Computed values

Calculations on Nb5RuIr4 [P4/mmm, no. 123] with r2SCAN yield an ε′(633 nm) of 14 and an optical dielectric constant (imaginary part, 633 nm) of 25.
With r2SCAN, we obtain for BaInSn [P-6m2, no. 187] a number of electrons in occupied 5p states per Ba atom of 6.0, a normalized first moment of the occupied Ba 5p projected density of states about EF of -14.14 eV, a number of electrons in occupied 5s states per In atom of 1.2, a normalized first moment of the occupied In 5s projected density of states about EF of -6.23 eV, a number of electrons in occupied 5p states per In atom of 2.5 and a normalized first moment of the occupied In 5p projected density of states about EF of -2.71 eV.
With r²SCAN+rVV10, we obtain for Cs2HgI2F2 [I4/mmm, no. 139] an ab-plane effective electron mass of 0.80 m₀ and an effective mass of electrons along the crystallographic c axis of 0.25 m₀.
Calculations on GeS [R3m, no. 160] with r²SCAN+rVV10 yield a magnitude of CQ(S) of 3.64 MHz and a highest NQR transition frequency for S of 1.82 MHz.
With r2SCAN, we obtain for Ti4VMn5 [P4/mmm, no. 123] a saturation magnetisation μ_0M_s of 0.32 T and a spin polarisation P(EF) of -64 %.
Calculations on Sc3Te2 [Pnma, no. 62] with r2SCAN yield a C44 of 58.6 GPa, a C55 of 37.5 GPa and a C66 of 53.8 GPa.
Calculations on LiEuIrH6 [F-43m, no. 216] with r2SCAN yield a C11 of 78.2 GPa, a C12 of 25.1 GPa and a C44 of 4.4 GPa.
With r2SCAN, we obtain for ZnSn [P63/mmc, no. 194] a distance between nearest zinc atoms of 2.59 Å and a dNN(Zn–Sn) of 2.86 Å.
Calculations on Hf4AlC2Bi [P-6m2, no. 187] with r2SCAN yield a formation energy of -0.7 eV atom⁻¹.
Calculations on Ni5MnO4(BO3)2 [Pmc21, no. 26] with r²SCAN+U yield an average volume of nickel atoms by Bader partitioning of 8.4 Å^3, an average volume of manganese atoms by Bader partitioning of 7.5 Å^3, an average volume of boron atoms by Bader partitioning of 1.5 Å^3 and an average volume of oxygen atoms by Bader partitioning of 11.4 Å^3.
With r2SCAN, we obtain for Ag2Hf(PO4)2 [P-3] an average volume of silver atoms by Bader partitioning of 21.3 Å^3, an average volume of hafnium atoms by Bader partitioning of 9.9 Å^3, an average volume of phosphorus atoms by Bader partitioning of 2.7 Å^3 and an average volume of oxygen atoms by Bader partitioning of 14.9 Å^3.
With r2SCAN, we obtain for BaCu6Te6Se [P2, no. 3] a bulk modulus K of 53 GPa.
With r²SCAN+rVV10, we obtain for YZrTe4 [P2/m] a mean Bader charge on yttrium atoms of 1.78 e, a mean Bader charge on zirconium atoms of 1.77 e and a mean Bader charge on tellurium atoms of -0.89 e.
With r²SCAN+rVV10, we obtain for Pb2PaCl8 [C2/m, no. 12] a V/N of 31 Å³ per atom.
Calculations on C18H10Cl2N2O [P-1, no. 2] with HSE06 yield a calculated smallest direct band-gap energy Eg,dir of 3.88 eV and a bandgap calculated with spin–orbit coupling (SOC) of 3.88 eV.
Calculations on Na2AgAsO4 [Pmn21, no. 31] with r2SCAN yield a zz component of the As electric-field-gradient tensor in its principal axis system of -1.09 ×10²¹ V/m², an EFG asymmetry parameter η at the As site of 0.70, a magnitude of CQ(As) of 8.21 MHz and a highest NQR transition frequency for As of 4.43 MHz.
Calculations on K2Pt(CN)4 [Pccn] with r2SCAN yield a number of electrons in occupied 3p states per K atom of 6.0, an occupied K 3p band centre relative to the VBM of -12.36 eV, a number of electrons in occupied 5d states per Pt atom of 8.6, an occupied Pt 5d band centre relative to the VBM of -3.01 eV, a number of electrons in occupied 2p states per C atom of 2.5 and an occupied C 2p band centre relative to the VBM of -4.01 eV.
Calculations on Sr2Rh4InAs3 [P-4m2, no. 115] with r2SCAN yield a V/N of 19 Å³ per atom.
With r2SCAN, we obtain for Rb8ZrMo6O24 [C2/m, no. 12] an electron effective mass of 7.40 m₀.
With HSE06, we obtain for Mg4Se3S [Pmn21, no. 31] a calculated bandgap energy of 3.9 eV.
With r²SCAN+U, we obtain for BiU3O4 [P4/mmm] a zz component of the Bi electric-field-gradient tensor in its principal axis system of 42.7 ×10²¹ V/m², an EFG asymmetry parameter η at the Bi site of 0.80, a magnitude of CQ(Bi) of 436 MHz, a highest NQR transition frequency for Bi of 68.7 MHz, a zz component of the O electric-field-gradient tensor in its principal axis system of 0.92 ×10²¹ V/m² and an EFG asymmetry parameter η at the O site of 0.45.
Calculations on Pt2MnAl [P4/mmm, no. 123] with r2SCAN yield a dNN(Pt–Al) of 2.62 Å and a dNN(Pt–Mn) of 2.77 Å.
Calculations on HfTi5N5 [C2/m, no. 12] with r2SCAN (remark: metallic, and in good metals electrons carry most of the heat) yield an electronic thermal conductivity κe at 300 K estimated using the Wiedemann-Franz law of 17 W/mK, a Pugh's ratio B/G of 1.74, a longitudinal wave speed cL of 8.00 km s⁻¹, a transverse acoustic velocity of 4.56 km s⁻¹, an average acoustic velocity of 5.07 km s⁻¹, a θ_Debye of 683 K and a minimum lattice thermal conductivity of 2.0 W/mK.
As measured, La3InS6 (La3InS6 type, P21212) has a density of 5.1 g/cm³ (single crystal, X-ray density). Calculations on La3InS6 [Cmc21, no. 36] with r²SCAN+rVV10 yield a convex hull distance ΔE_hull of 23 meV atom⁻¹, a cohesive energy Ec of 5.47 eV atom⁻¹ and a ρ of 4.50 g cm⁻³.